{"formula": "Si5C", "sg": "P-6m2", "xc": "HSEsol", "density of states within about 0.4 eV of the Fermi level [states/eV per atom]": 0.074}
{"formula": "Sc3Zr3Ru3CuPt2", "sg": "Imm2", "xc": "HSE12s", "density of states within about 0.4 eV of the Fermi level [states/eV per atom]": 0.372, "energy of mixing from ScZrRuPt and ScZrRuCu in the F-43m structure [meV/atom]": -30.35}
{"formula": "rhombohedral Au6O6Te", "sg": "R-3, #148", "xc": "r2SCAN", "density of states within about 0.4 eV of the Fermi level [states/eV per atom]": 0.227}
{"formula": "cubic CNbTi3", "sg": "Pm-3m, #221", "xc": "vdW-DF3-opt2", "density of states within about 0.4 eV of the Fermi level [states/eV per atom]": 1.044}
{"formula": "monoclinic ordered Ba0.5Sr0.5LaAu2Sn2", "sg": "C2/m, #12", "xc": "BEEF-vdW", "density of states within about 0.4 eV of the Fermi level [states/eV per atom]": 0.527}
{"formula": "tetragonal Ag4Al2Gd5Y", "sg": "I4/mmm, #139", "xc": "PBEsol", "density of states within about 0.4 eV of the Fermi level [states/eV per atom]": 1.274, "spin polarisation near the Fermi level [%]": -32.35, "shear modulus (Hill average) [GPa]": 27.20, "Young's modulus (Hill average) [GPa]": 71.85, "highest zone-centre vibration of the computed cell [cm⁻¹]": 241.9, "largest spin moment on one atom [μB]": 7.090}
{"formula": "orthorhombic AlS4W", "sg": "Cmmm, #65", "xc": "PBEsol", "density of states within about 0.4 eV of the Fermi level [states/eV per atom]": 0.530, "highest zone-centre vibration of the computed cell [cm⁻¹]": 465.4}
{"formula": "trigonal Al4LiY", "sg": "P-3m1, #164", "xc": "r2SCAN", "density of states within about 0.4 eV of the Fermi level [states/eV per atom]": 0.391}
{"formula": "orthorhombic BiNb2Ta3", "sg": "Cmmm, #65", "xc": "WC", "density of states within about 0.4 eV of the Fermi level [states/eV per atom]": 0.741, "energy of mixing from Nb5Bi and Ta5Bi in the Cmmm structure [meV/atom]": 14.79}
{"formula": "tetragonal CaZn", "sg": "P4/mmm, #123", "case": "using the EuZn cell parameters", "xc": "PBEsol+SOC", "density of states within about 0.4 eV of the Fermi level [states/eV per atom]": 0.679}
{"formula": "tetragonal Co2NiPt5", "sg": "I4/mmm, #139", "xc": "HSE06", "density of states within about 0.4 eV of the Fermi level [states/eV per atom]": 0.404, "spin polarisation near the Fermi level [%]": -6.39, "largest spin moment on one atom [μB]": 2.468, "energy of mixing from Ni3Co and Pt3Co in the Pm-3m structure [meV/atom]": -75.66}
{"formula": "NiGe", "sg": "Pm-3m", "xc": "r²SCAN-L", "density of states within about 0.4 eV of the Fermi level [states/eV per atom]": 0.518}
{"formula": "SnGe7Pb4", "sg": "P3m1", "xc": "BLYP", "remark": "doubtful", "density of states within about 0.4 eV of the Fermi level [states/eV per atom]": 0.328}
{"formula": "orthorhombic NZr2", "sg": "Pnnm, #58", "xc": "rSCAN", "density of states within about 0.4 eV of the Fermi level [states/eV per atom]": 0.469}
{"formula": "monoclinic ordered ScIn0.5Al1.5As3", "sg": "Pm, #6", "xc": "optB88-vdW", "density of states within about 0.4 eV of the Fermi level [states/eV per atom]": 0.317}
{"formula": "monoclinic ordered PtS0.5Se0.5Te", "sg": "Cm, #8", "xc": "PBEsol", "density of states within about 0.4 eV of the Fermi level [states/eV per atom]": 0.324}